Calculated properties

[RPBE//r2SCAN+rVV10] clean monoclinic HfO2(-111) surface after O-to-S exchange at 1.5 sites per nm², simulation cell with a 1.31 nm² cross-section parallel to the surface: shift of the vacuum level from the unmodified surface, relative to the potential deep in the slab = 0.48 eV
[r2SCAN+rVV10] MgO(100) slab with 5.7 HF per nm² adsorbed on its originally bare surface, simulation cell with a 1.41 nm² cross-section parallel to the surface (remark: a rebuilt layer, which a real surface needn't reach): shift of the vacuum level from the unmodified surface, relative to the potential deep in the slab = -0.88 eV
[rev-vdW-DF2//r2SCAN+rVV10] originally adsorbate-free Si(100) with buckled dimer rows in p(2×2) order, with 13.5 Br nm⁻² added by adsorption, simulation cell with a 1.18 nm² cross-section parallel to the surface (remark: a rebuilt layer, which a real surface needn't reach; r2SCAN+rVV10 missed its lab check on level shifts): shift of the vacuum level from the unmodified surface, relative to the potential deep in the slab = 0.57 eV
[r2SCAN+rVV10] originally adsorbate-free (101) facet of anatase TiO2 after an uptake of 5.2 HCl per nm², simulation cell with a 1.16 nm² cross-section parallel to the surface: shift of the vacuum level from the unmodified surface, relative to the potential deep in the slab = 0.81 eV
[rev-vdW-DF2//r2SCAN+rVV10] a rearranged form of bare β-Si3N4(0001), after replacing 4.0 N per nm² by 3 F each, 1.50 nm² cell (remark: a rebuilt layer, which a real surface needn't reach): shift of the vacuum level from the unmodified surface, relative to the potential deep in the slab = 1.05 eV
[r2SCAN+rVV10] initially clean a-InGaZnO4 after O → 2 Cl exchange at 1.7 O sites per nm², simulation cell with a 1.16 nm² cross-section parallel to the surface (remark: one patch of a glass that a learned potential made): shift of the vacuum level from the unmodified surface, relative to the potential deep in the slab = 0.46 eV
[r2SCAN+rVV10] Cl-covered InP(110) at a coverage of 2.7 Cl atoms/nm², starting from the clean surface, simulation cell with a 1.47 nm² cross-section parallel to the surface (remark: a rebuilt layer, which a real surface needn't reach; this method missed its lab check on level shifts): shift of the vacuum level from the unmodified surface, relative to the potential deep in the slab = 0.73 eV
[HSE06//r2SCAN+rVV10] hydroxylated α-Al2O3(0001), with 15.3 bridging OH per nm², after adsorbing 5.8 HF per nm², 1.37 nm² cell (remark: a rebuilt layer, which a real surface needn't reach): shift of the vacuum level from the unmodified surface, relative to the potential deep in the slab = 1.49 eV
[rev-vdW-DF2//r2SCAN+rVV10] Cl-substituted α-quartz SiO2(0001) (7.0 O nm⁻² removed from the clean siloxane surface, 2 Cl added per O removed), simulation cell with a 1.44 nm² cross-section parallel to the surface (remark: a rebuilt layer, which a real surface needn't reach): shift of the vacuum level from the unmodified surface, relative to the potential deep in the slab = 0.16 eV
[HSE06//r2SCAN+rVV10] H/diamond(100), coverage 7.9 H nm⁻², adsorbed on the clean 2×1 reconstruction with symmetric dimers, simulation cell with a 1.01 nm² cross-section parallel to the surface (remark: r2SCAN+rVV10 missed its lab check on level shifts; r2SCAN+rVV10's magnetism here may be an artefact): shift of the vacuum level from the unmodified surface, relative to the potential deep in the slab = -1.50 eV
[HSE06//r2SCAN+rVV10] AlN(10-10), with one OH on each top Al and one H on each top N, after replacing 2.2 OH per nm² by F, simulation cell with a 0.93 nm² cross-section parallel to the surface (remark: the starting surface has a lower form): shift of the vacuum level from the unmodified surface, relative to the potential deep in the slab = 0.49 eV
[RPBE//r2SCAN+rVV10] HCl-covered Ge(100), 6.3 molecules/nm² adsorbed on the clean p(2×2) buckled-dimer reconstruction, simulation cell with a 1.28 nm² cross-section parallel to the surface (remark: a rebuilt layer, which a real surface needn't reach; r2SCAN+rVV10 missed its lab check on level shifts): shift of the vacuum level from the unmodified surface, relative to the potential deep in the slab = 1.06 eV
[r2SCAN+rVV10] initially bare Si0.5Ge0.5(100), with buckled dimers (p(2×2)), after adsorbing 4.9 HF per nm², simulation cell with a 1.23 nm² cross-section parallel to the surface (remark: a rebuilt layer, which a real surface needn't reach; one random arrangement of the alloy; this method missed its lab check on level shifts): shift of the vacuum level from the unmodified surface, relative to the potential deep in the slab = 0.41 eV
[RPBE//r2SCAN+rVV10] hydroxylated monoclinic ZrO2(-111), with 4.5 bridging OH per nm², after adsorbing 4.5 HF per nm², 1.33 nm² cell (remark: a rebuilt layer, which a real surface needn't reach): shift of the vacuum level from the unmodified surface, relative to the potential deep in the slab = 0.64 eV
[r2SCAN+rVV10] hydroxylated wurtzite ZnO(0001), with 5.6 bridging OH per nm², after replacing 1.8 OH per nm² by Br, 1.08 nm² cell (remark: a rebuilt layer, which a real surface needn't reach; the polar slab has an unscreened field): shift of the vacuum level from the unmodified surface, relative to the potential deep in the slab = 1.47 eV
[r2SCAN+rVV10] rearranged hydroxyl-terminated (OH) hexagonal La2O3(0001) slab in which Cl atoms replace 2.5 OH groups per nm², simulation cell with a 1.20 nm² cross-section parallel to the surface: shift of the vacuum level from the unmodified surface, relative to the potential deep in the slab = 1.25 eV